First-principles data

| compound | system | method | remark | result |
|---|---|---|---|---|
| the gas-phase ligand exchange RuOF4 + SiH3N(CH3)2 → RuO(N(CH3)2)F3 + SiH3F | - | PW6B95-D3(BJ)//ωB97X-D3(BJ) | not checked against measurements | enthalpy change of the reaction at 298 K -191.3 kJ mol⁻¹ |
| gas-phase reaction ScCp2Cl → ScCp2 + Cl | - | CCSD(T)//PBE0-D3(BJ) | not checked against measurements | reaction enthalpy Δ_rH at T = 298 K 494.6 kJ mol⁻¹ |
| the gas-phase ligand exchange TiCpCl3 + BH3 → TiHCpCl2 + BH2Cl | - | PW6B95-D3(BJ)//ωB97X-D3(BJ) | not checked against measurements | enthalpy change of the reaction at 298 K 52.0 kJ mol⁻¹ |
| homogeneous gas reaction MoOCl3 + SiH4 → Mo(SiH3)(OH)Cl3 (addition route) | - | PBE0-D3(BJ)//ωB97X-D3(BJ) | not checked against measurements | enthalpy change of the reaction at 298 K 40.6 kJ mol⁻¹ |
| the gas-phase silylation Rh(acac)3 + SiH4 → Rh(SiH3)(acac)2 + Hacac | Hacac: acetylacetone (enol), acac: acetylacetonate | PBE0-D3(BJ)//ωB97X-D3(BJ) | not checked against measurements | enthalpy change of the reaction at 298 K -14.4 kJ mol⁻¹ |
| homogeneous gas reaction WO2Cl2 + HCHO → W(HCOO)(OH)Cl2 (addition route) | - | ωB97M-V//ωB97X-D3(BJ) | not checked against measurements; strong spin-orbit coupling is left out | enthalpy change of the reaction at 298 K 18.3 kJ mol⁻¹; free enthalpy of reaction Δ_rG at 100 °C and 1 bar 71.0 kJ mol⁻¹; free enthalpy of reaction Δ_rG at 200 °C and 1 bar 85.6 kJ mol⁻¹; free enthalpy of reaction Δ_rG at 300 °C and 1 bar 99.9 kJ mol⁻¹; free enthalpy of reaction Δ_rG at 400 °C and 1 bar 114.2 kJ mol⁻¹ |
| the gas-phase reaction TaF4(NHMe) → TaHF4 + HN=CH2 | - | CCSD(T)//PBE0-D3(BJ) | not checked against measurements | reaction enthalpy ΔH_r at T = 298 K 231.7 kJ mol⁻¹ |
| gas-phase reaction Hf(CH3O)(MeCp)2(CH3) + Si(NH2)4 → Hf(CH3O)(MeCp)2(NH2) + Si(CH3)(NH2)3 | second reactant: a molecular model of an amino group; surface modeled: silicon nitride | PBE0-D3(BJ)//ωB97X-D3(BJ) | not checked against measurements | enthalpy change of the reaction at 298 K -18.8 kJ mol⁻¹ |
| ligand redistribution SiHCl3(g) + TiCl4(g) → SiCl4(g) + TiHCl3(g) | - | PW6B95-D3(BJ)//ωB97X-D3(BJ) | not checked against measurements | enthalpy change of the reaction at 298 K 86.9 kJ mol⁻¹ |
| gas-phase reaction P(OiPr)3 → P(OH)(OiPr)2 + propene | - | ωB97M(2)//PBE0-D3(BJ) | not checked against measurements | reaction enthalpy ΔH_r at T = 298 K 70.5 kJ mol⁻¹ |
| gas-phase insertion pathway from SiHCl3 + SiH2 to SiH3SiCl3 | - | PBE0-D3(BJ)//ωB97X-D3(BJ) | - | enthalpy change of the reaction at 298 K -250.1 kJ mol⁻¹ |
| gas-phase reaction AlHCl2 → AlHCl + Cl | - | ωB97M(2)//PBE0-D3(BJ) | not checked against measurements | reaction enthalpy Δ_rH at T = 298 K 492.8 kJ mol⁻¹ |
| gas-phase reaction RuCl2(CO)3 → RuCl(CO)3 + Cl | - | ωB97M-V//PBE0-D3(BJ) | not checked against measurements | reaction enthalpy Δ_rH at T = 298 K 281.4 kJ mol⁻¹ |
| gas-phase reaction Si(OCH3)3(CH2CH2CH3) + C6H5OH → Si(OCH3)2(OC6H5)(CH2CH2CH3) + CH3OH | second reactant: a molecular model of a phenolic hydroxyl; surface modeled: an oxidised carbon mask, or a resist | PW6B95-D3(BJ)//ωB97X-D3(BJ) | not checked against measurements | enthalpy change of the reaction at 298 K -3.2 kJ mol⁻¹ |
| gas-phase reaction cyclo[C(CHCH2)CHCHCHCHCH] → cyclo[C(CCH)CHCHCHCHCH] + H2 | - | CCSD(T)//PBE0-D3(BJ) | not checked against measurements | reaction enthalpy Δ_rH at T = 298 K 171.4 kJ mol⁻¹ |
| gas-phase reaction SnH3Et → SnH4 + C2H4 | - | PBE0-D3(BJ) | not checked against measurements | reaction enthalpy ΔH_r at T = 298 K 117.1 kJ mol⁻¹; ΔrS(298 K, 1 bar) 123 J/(mol K) |
| gas-phase reaction BH2Br → BH + HBr | - | ωB97M(2)//PBE0-D3(BJ) | not checked against measurements | reaction enthalpy Δ_rH at T = 298 K 435.3 kJ mol⁻¹ |
| the gas-phase reaction WF6 + SiCl(OSiH3)3 → WClF5 + SiF(OSiH3)3 | second reactant: a molecular model of a chloride; surface modeled: silica | PW6B95-D3(BJ)//ωB97X-D3(BJ) | not checked against measurements | enthalpy change of the reaction at 298 K -18.5 kJ mol⁻¹ |
| ligand redistribution Si(OCH3)4(g) + AlH3(g) → SiH(OCH3)3(g) + AlH2(CH3O)(g) | - | PW6B95-D3(BJ)//ωB97X-D3(BJ) | not checked against measurements | enthalpy change of the reaction at 298 K -18.2 kJ mol⁻¹ |
| gas-phase reaction BCl2(NiPr2) → BCl2(NHiPr) + propene | - | r2SCAN-D4//PBE0-D3(BJ) | not checked against measurements | reaction enthalpy ΔH_r at T = 298 K 54.2 kJ mol⁻¹ |
| the gas-phase ligand exchange MoO2Br2 + SiH(CH3)3 → MoH(O)2Br + SiBr(CH3)3 | - | CCSD(T)//ωB97X-D3(BJ) | not checked against measurements | enthalpy change of the reaction at 298 K 26.7 kJ mol⁻¹ |
| gas-phase reaction AlH(CH3)Cl → Al(CH2)Cl + H2 | - | ωB97M-V//PBE0-D3(BJ) in PySCF | not checked against measurements | reaction enthalpy Δ_rH at T = 298 K 305.7 kJ mol⁻¹ |
| gas-phase reaction TiCp(OMe)3 + HF → TiCpF(OMe)2 + MeOH | - | r2SCAN-D4//PBE0-D3(BJ) | not checked against measurements | reaction enthalpy ΔH_r at T = 298 K -48.8 kJ mol⁻¹ |
| gas-phase reaction WOF2 → WOF + F | - | r2SCAN-D4//PBE0-D3(BJ) | - | reaction enthalpy Δ_rH at T = 298 K 587.0 kJ mol⁻¹ |